DFT results

NbO8Si2Zr (I-4m2) by PBEsol → heat of formation -2.93 eV/atom
MnFePt3Ni3 (P-4m2) by PET-OMat-S (machine-learned potential) → heat of formation -0.24 eV/atom
GeNi2Pd2Si3 (Pm) by SevenNet-l3i5 (machine-learned potential) → heat of formation -0.46 eV/atom
S2Te2VW (P3m1) by PBE+D3(BJ) → heat of formation -0.53 eV/atom
Pb3Si2Sn3 (P3m1) by PET-MAD-S 1.6 (machine-learned potential) → heat of formation 0.24 eV/atom
B5InN6 (P3m1) by rev-vdW-DF2 (remark: doubtful: it includes the strain energy of another functional's geometry) → heat of formation -0.60 eV/atom
Al6LuO12Y (P1) by r²SCAN → heat of formation -3.32 eV/atom
Ge4SSe2Te (Pm) by LDA (remark: doubtful: it includes the strain energy of another functional's geometry) → heat of formation -0.17 eV/atom
NiSi2Zr (Pmc2_1) by r²SCAN → heat of formation -0.40 eV/atom
PbMg4SeTe4 (R3m) by LDA → heat of formation -0.71 eV/atom
N2ScY (C2/m) by AM05 (remark: doubtful: it includes the strain energy of another functional's geometry) → heat of formation -1.79 eV/atom
MoSTe (R3m) by PBE+D3(BJ) → heat of formation -0.60 eV/atom
ordered HfS0.5Se1.5 (P-3m1), P-3m1 order with 12% unlike pairs by PBE+D3(BJ) → heat of formation -1.43 eV/atom
FeSi (Fm-3m) by PBEsol (remark: not the ground state) → heat of formation 0.21 eV/atom; vs lab value: FeSi (P213): formation enthalpy = -80.6 kJ/mol (298 K)
RbTlO (P4/nmm) by PBEsol+D3(BJ) (remark: doubtful: it includes the strain energy of another functional's geometry) → heat of formation -0.82 eV/atom
Na2NiO2 (Cmc21) by PBEsol → heat of formation -1.24 eV/atom
Co3Fe2Ni3 (P4mm) by LAK (remark: doubtful: it includes the strain energy of another functional's geometry) → heat of formation -0.03 eV/atom
AsCs2PZr (Immm) by r²SCAN (remark: doubtful: it includes the strain energy of another functional's geometry) → heat of formation -0.38 eV/atom
BGaNP (P3m1) by PBEsol → heat of formation -0.49 eV/atom
ZrSnS4 (P-4m2) by PBE → heat of formation -0.75 eV/atom
Hf3Te4 (R-3m) by rev-vdW-DF2 (remark: doubtful: it includes the strain energy of another functional's geometry) → heat of formation -0.52 eV/atom
ordered Ta0.5Nb0.5C (P-6m2) by r²SCAN (remark: doubtful: it includes the strain energy of another functional's geometry) → heat of formation -0.27 eV/atom
AsClGa2 (Pmn2_1) by rev-vdW-DF2 → heat of formation -0.46 eV/atom
Cr4Ru13Tm2 (R3m) by PBE → heat of formation -0.01 eV/atom